* Au₃AsSe₄ [I4̄2m]: DFT-PBEsol theoretical band gap 0.00 eV
* hafnium germanate [Cmmm]: evGW0@r2SCAN theoretical minimum vertical band gap 3.904 eV
* K2AcYSe4 [P2/m]: DFT-r2SCAN lattice constant a 7.617 Å, length of lattice vector b 4.389 Å, unit-cell parameter c 8.048 Å, ρ 4.616 g/cm3, average nearest-neighbor distance ⟨d_NN⟩ 3.053 Å, lattice parameter β (conventional cell) 108.3 degrees
* BaPbCdO₂Cl₂ [Cm]: DFT-PBEsol reciprocal of the direction-averaged inverse hole effective mass 1.914 m_0, Voigt–Reuss–Hill shear modulus 16.15 GPa, VRH-averaged elastic modulus E 42.44 GPa, polycrystalline Poisson's ratio ν (Hill average) 0.314, longitudinal sound speed in the polycrystalline material 3.169 km s⁻¹
* Zr₃C₂ [R3̄c]: PET-OMAD-S (machine-learned potential) K_0 163 GPa
* zinc silicon nitride [R3m], (101̄0) biaxial strain, ε = -1%: PET-OMat-S+D3(BJ) (machine-learned potential) strain energy per atom 2.331 meV/atom, ⟨σ_∥⟩ (tension positive) -3.616 GPa
* B3N2Sb [P-4m2]: DFT-r2SCAN D(E) averaged from about 0.4 eV below to about 0.4 eV above E_F 0.185 states/eV per atom
* Mo₂IrRh [P4/mmm], (001) biaxial strain, ε = +0.8%: DFT-HSE06 lowest zone-center optical phonon frequency (negative if imaginary) 120.5 1/cm
* Rb5ClI4 [Immm]: DFT-r2SCAN E_f -1.91 eV atom⁻¹
* CaZn4Se4Te [Imm2], +4.5% shear strain between [100] and [010]: mBJ theoretical minimum vertical band gap 2.354 eV
* ordered Ba₁.₅Sr₀.₅N₂Br [P1]: r2SCAN-L E_f -1.31 eV atom⁻¹
* zinc blende ZnTe, +4.5% [110]/[001] shear strain: GW (G0W0@PBEsol) theoretical minimum vertical band gap 1.964 eV [experimental value: unstrained ZnTe (F-43m): band gap 2.2 eV (approximate)]